Simulation summary

| Compound | Space group | System | Method | Remark | Result |
|---|---|---|---|---|---|
| Ti3Ni3BSi2 | P-62m, no. 189 | - | MACE-MPA-0 (machine-learned potential) | - | maximum zone-centre vibrational frequency of the computational cell 512.7 cm-1 |
| ordered Cd0.5Mg0.5Mo0.5W0.5O4 | P2, no. 3 | - | PET-MAD-S 1.6 (machine-learned potential) | - | maximum zone-centre vibrational frequency of the computational cell 871.7 cm-1; mixing enthalpy with respect to P2 CdMgW2O8 and P2 CdMgMo2O8 2.608 meV atom⁻¹ |
| ordered YbSe0.5S0.5 | P4/mmm, no. 123 | - | r2SCAN meta-GGA | - | maximum zone-centre vibrational frequency of the computational cell 231.2 cm-1; mixing enthalpy with respect to Fm-3m YbSe and Fm-3m YbS 21.64 meV atom⁻¹ |
| KNaNiF6 | F-43m, no. 216 | - | PBE+U | - | maximum zone-centre vibrational frequency of the computational cell 608.1 cm-1; isotropic shear modulus μ (Hill approximation) 15.01 GPa; isotropic Young's modulus in the Voigt–Reuss–Hill (VRH) scheme 38.74 GPa; Poisson's ratio (Voigt–Reuss–Hill average) 0.290; longitudinal acoustic velocity (polycrystalline average) 4.082 km/s; shear sound speed (polycrystalline) 2.218 km/s |
| CuAg3O2 | R-3m, no. 166 | - | DFT (PBEsol) | - | maximum zone-centre vibrational frequency of the computational cell 653.4 cm-1; mixing enthalpy with respect to Pn-3m Cu2O and Pn-3m Ag2O -18.75 meV atom⁻¹ |
| ordered Mg0.5Cd0.5S0.5Se0.5 | R3m, no. 160 | - | DFT (PBE) | - | maximum zone-centre vibrational frequency of the computational cell 326.9 cm-1 |
| MnNiTi2O6 | R3, no. 146 | - | PET-OMat-S (machine-learned potential) | not the ground state | maximum zone-centre vibrational frequency of the computational cell 748.4 cm-1; mixing enthalpy with respect to R3c MnTiO3 and R3c NiTiO3 5.471 meV atom⁻¹ |
| rock-salt SrTe | - | - | DFT (PBEsol) | - | maximum zone-centre vibrational frequency of the computational cell 130.2 cm-1 |
| Hf2ZrTiO8 | C222 | - | DFT (PBE) | - | maximum zone-centre vibrational frequency of the computational cell 812.1 cm-1 |
| In4SbAs2P | P-42m | - | DFT (PBEsol) | - | maximum zone-centre vibrational frequency of the computational cell 283.2 cm-1; mixing enthalpy with respect to P-43m In4As3P and P-43m In4Sb3P 12.99 meV atom⁻¹ |
| ordered GaTe0.5S0.5 | - | ultrathin sheet | DFT (PBEsol) | - | maximum zone-centre vibrational frequency of the computational cell 316.5 cm-1 |
| ZrPdSn | F-43m, no. 216 | - | DFT (PBE) | - | maximum zone-centre vibrational frequency of the computational cell 202.0 cm-1 |
| ordered Sn0.75Si0.25C | P-43m, no. 215 | - | DFT (PBE) | - | maximum zone-centre vibrational frequency of the computational cell 672.7 cm-1; mixing enthalpy with respect to F-43m SiC and F-43m SnC 65.94 meV atom⁻¹ |
| zinc-blende AlP | F-43m, no. 216 | - | GFN1-xTB (tight binding) | - | maximum zone-centre vibrational frequency of the computational cell 369.6 cm-1 |
| ordered PbHf0.5Ti0.5O3 | I4mm, no. 107 | - | DFT (PBE) | - | maximum zone-centre vibrational frequency of the computational cell 782.7 cm-1 |
| Sc3AlN4 | Pm-3m | - | DFT (PBEsol) | - | maximum zone-centre vibrational frequency of the computational cell 560.9 cm-1; mixing enthalpy with respect to Fm-3m ScN and Fm-3m AlN 121.9 meV atom⁻¹ |
| luzonite AlGa3As4 | P-43m | - | GFN1-xTB (tight binding) | - | maximum zone-centre vibrational frequency of the computational cell 313.6 cm-1; mixing enthalpy with respect to F-43m GaAs and F-43m AlAs -22.52 meV atom⁻¹ |
| ordered InSb0.5As0.5 | P-4m2, no. 115 | - | DFT (PBE) | - | maximum zone-centre vibrational frequency of the computational cell 184.0 cm-1; mixing enthalpy with respect to F-43m InAs and F-43m InSb 21.29 meV atom⁻¹ |
| ordered Al0.75Ga0.25As | P-43m, no. 215 | - | GFN1-xTB (tight binding) | - | maximum zone-centre vibrational frequency of the computational cell 340.0 cm-1; mixing enthalpy with respect to F-43m GaAs and F-43m AlAs -22.49 meV atom⁻¹ |
| Ru9Hg3B2C | P-3m1, no. 164 | - | SevenNet-0 (machine-learned potential) | doubtful: it relaxed to a cell whose proportions differ from the given one's by over 8% | maximum zone-centre vibrational frequency of the computational cell 574.9 cm-1; mixing enthalpy with respect to Pm-3m Ru3HgC and Pm-3m Ru3HgB -21.94 meV atom⁻¹ |
| Bi3Sb | Fm-3m, no. 225 | - | DFT (PBEsol) | - | maximum zone-centre vibrational frequency of the computational cell 63.01 cm-1 |
| Ca3Hg3As2P | P-6 | - | PET-MAD-S 1.6 (machine-learned potential) | - | maximum zone-centre vibrational frequency of the computational cell 183.7 cm-1 |
| Ti2GeO6 | C222, no. 21 | - | MACE-MPA-0 (machine-learned potential) | - | maximum zone-centre vibrational frequency of the computational cell 925.1 cm-1 |
| PtAlGa | F-43m, no. 216 | - | DFT (PBEsol) | - | maximum zone-centre vibrational frequency of the computational cell 277.8 cm-1; mixing enthalpy with respect to Fm-3m PtGa2 and Fm-3m PtAl2 -8.975 meV atom⁻¹ |